Simulation summary

Task: estimate the r2SCAN on HSE06 geometries result for Ge on Ga's site next to Mn on Ga's site in wurtzite GaN (P63mc) (charge 0, spin 5/2, about C1 symmetry, nucleus: Ga with 4 N at 1.91 to 1.96 Å, 3.17 Å from the atom with the most spin).
Answer: ⁶⁹Ga quadrupole coupling constant -11.0 MHz and Voronoi atomic spin population ρ 0.011 electrons